We ran MACE-MPA-0 (machine-learned potential) on CsGeI3 (R3m) (+1% biaxial strain in the (11-20) plane, other dimensions held) and found that its E_strained − E_unstrained is 0.707 meV/atom and its average in-plane stress (tensile positive) is 0.236 GPa.
We ran DFT (LDA) on FeSi-type RuSi (P2_13, no. 198) ((001) biaxial strain, ε = +2.4%) and found that its E_strained − E_unstrained is 13.66 meV/atom and its average in-plane stress (tensile positive) is 6.999 GPa.
We ran PET-OMAD-S (machine-learned potential) on MgCdZn2S4 (P3m1) (-3% uniaxial strain along [0001]) and found that its E_strained − E_unstrained is 5.320 meV/atom and its σ (uniaxial, tension positive) is -2.631 GPa.
We ran DFT-PBE on zinc-blende InP (uniaxial strain ∥ [110]: -1.5%, transverse dimensions constant) and found that its E_strained − E_unstrained is 2.037 meV/atom and its σ (uniaxial, tension positive) is -1.657 GPa.
When ordered Zr0.5Ti0.5O2 (Cmmm, no. 65) ((100) biaxial strain, ε = -0.8%) is calculated with optB88-vdW, the E_strained − E_unstrained is 2.414 meV/atom and the average in-plane stress (tensile positive) is -4.159 GPa.
When Ni3Cu3Sn2 (Pm) (-2% uniaxial strain along [001]) is calculated with MACE-MPA-0 (machine-learned potential), the E_strained − E_unstrained is 2.469 meV/atom and the σ (uniaxial, tension positive) is -3.082 GPa.
We ran DFT-r2SCAN on LaBiAl2O6 (I-42m) (-1% uniaxial strain along [001]) and found that its E_strained − E_unstrained is 0.916 meV/atom and its σ (uniaxial, tension positive) is -2.589 GPa.
We ran DFT-PBEsol on ordered Hg0.5Zn0.5Se (P3m1, no. 156) (uniaxial strain ε = -1% along [0001]) and found that its E_strained − E_unstrained is 0.706 meV/atom and its σ (uniaxial, tension positive) is -0.818 GPa.
When MoWSe3Te (P3m1, no. 156) ((0001) biaxial strain, ε = +1.6%) is calculated with rev-vdW-DF2, the E_strained − E_unstrained is 6.567 meV/atom and the average in-plane stress (tensile positive) is 3.025 GPa.
We ran CHGNet 0.3.0 (machine-learned potential) on Ti2WHfO8 (P-4m2, no. 115) ((110) biaxial strain, ε = +2%) and found that its E_strained − E_unstrained is 3.513 meV/atom and its average in-plane stress (tensile positive) is 2.185 GPa.
We ran PET-OMat-S (machine-learned potential) on AlCdZn (P4mm, no. 99) (uniaxial strain ε = -1% along [110]) and found that its E_strained − E_unstrained is 0.286 meV/atom and its σ (uniaxial, tension positive) is -0.529 GPa.
When SiO2 (P6_222, no. 180) ((11-20) biaxial strain, ε = +1%) is calculated with PET-MAD-S 1.6 (machine-learned potential), the E_strained − E_unstrained is 1.775 meV/atom and the average in-plane stress (tensile positive) is 2.072 GPa.
When NaCl-type ZrAs ((001) biaxial strain, ε = +0.5%) is calculated with DFT-PBE (remark: doubtful), the E_strained − E_unstrained is 0.763 meV/atom.
We ran MEAM (force field) on MnFeCo2 (Imm2) (+2.4% biaxial strain in the (001) plane) and found that its E_strained − E_unstrained is 13.05 meV/atom and its average in-plane stress (tensile positive) is 7.191 GPa.
When alpha-Cr2O3 ((10-10) biaxial strain, ε = +2%) is calculated with MACE-MPA-0 (machine-learned potential), the E_strained − E_unstrained is 8.115 meV/atom and the average in-plane stress (tensile positive) is 6.206 GPa.
We ran MACE-MPA-0+D3(BJ) (machine-learned potential) on half-Heusler BiPtY (uniaxial strain ε = -0.8% along [001]) and found that its E_strained − E_unstrained is 0.525 meV/atom and its σ (uniaxial, tension positive) is -0.846 GPa.
We ran Tersoff (force field) on SC16 GaAs ((111) biaxial strain, ε = -1.5%) and found that its E_strained − E_unstrained is -22.45 meV/atom and its average in-plane stress (tensile positive) is -1.079 GPa.
We ran SevenNet-l3i5 (machine-learned potential) on Ni2PtCoSi4 (Pm, no. 6) ((001) biaxial strain, ε = -1%) and found that its E_strained − E_unstrained is 1.562 meV/atom and its average in-plane stress (tensile positive) is -1.991 GPa.
When Ag2NaBr2I (P3m1, no. 156) ((11-20) biaxial strain, ε = +2%) is calculated with DFT-PBEsol, the E_strained − E_unstrained is 2.278 meV/atom and the average in-plane stress (tensile positive) is 0.733 GPa.
When HfGeSiN4 (Cm, no. 8) ((001) biaxial strain, ε = -2.4%) is calculated with PET-OMAD-S+D3(BJ) (machine-learned potential), the E_strained − E_unstrained is 16.64 meV/atom and the average in-plane stress (tensile positive) is -10.56 GPa.
When AuAgS (Fddd, no. 70) ((001) biaxial strain, ε = -2.4%) is calculated with PET-OMat-S (machine-learned potential), the E_strained − E_unstrained is 2.328 meV/atom and the average in-plane stress (tensile positive) is -0.618 GPa.
We ran SevenNet-0 (machine-learned potential) on PbTi3 (P6_3/mmc, no. 194) ((0001) biaxial strain, ε = +2.4%) and found that its E_strained − E_unstrained is 7.832 meV/atom and its average in-plane stress (tensile positive) is 2.689 GPa.
We ran DFT-PBEsol on ordered Hf0.75Zr0.25O2 (Amm2, no. 38) (uniaxial strain ε = +1% along [001]) and found that its E_strained − E_unstrained is 0.907 meV/atom and its σ (uniaxial, tension positive) is 2.982 GPa.
We ran MACE-MPA-0 (machine-learned potential) on MoN (P6_3/mmc, no. 194) (uniaxial strain ε = -0.8% along [0001]) and found that its E_strained − E_unstrained is 1.484 meV/atom and its σ (uniaxial, tension positive) is -5.994 GPa.
We ran DFT-r2SCAN on V2HfTa2C5 (Immm) (+1.6% biaxial strain in the (010) plane, other dimensions held) (remark: doubtful) and found that its E_strained − E_unstrained is 12.19 meV/atom.
We ran DFT (LDA) on a two-dimensional (2D) nanosheet of SnSe2 (in-plane εxx = εyy = +2.4%) and found that its E_strained − E_unstrained is 11.15 meV/atom and its mean normal membrane stress (tension positive) is 1.815 N/m.
We ran DFT-PBE on Nb2LiKO6 (R3, no. 146) ((0001) in-plane biaxial strain of -3%, no out-of-plane cell relaxation) and found that its E_strained − E_unstrained is 23.24 meV/atom and its average in-plane stress (tensile positive) is -8.080 GPa.
We ran PET-OMAD-S (machine-learned potential) on VZrC2 (R-3m, no. 166) (uniaxial strain ε = -2.4% along [11-20]) and found that its E_strained − E_unstrained is 7.815 meV/atom and its σ (uniaxial, tension positive) is -10.10 GPa.
When Fe4DyLu (F-43m, no. 216) ((001) in-plane biaxial strain of +2.4%, no out-of-plane cell relaxation) is calculated with MACE-MPA-0 (machine-learned potential), the E_strained − E_unstrained is 12.97 meV/atom and the average in-plane stress (tensile positive) is 5.277 GPa.
We ran DFT-PBE on ordered Si0.5Sn0.5 (R-3m, no. 166) ((11-20) biaxial strain, ε = +1%) and found that its E_strained − E_unstrained is 2.074 meV/atom and its average in-plane stress (tensile positive) is 1.170 GPa.
We ran EAM (force field) on B2 AlNi (uniaxial strain ε = -2% along [111]) and found that its E_strained − E_unstrained is 4.453 meV/atom and its σ (uniaxial, tension positive) is -6.459 GPa.
We ran DFT-PBE on Zr3N2O3 (Cmcm) (+2.4% biaxial strain in the (001) plane) (remark: doubtful) and found that its E_strained − E_unstrained is 17.04 meV/atom.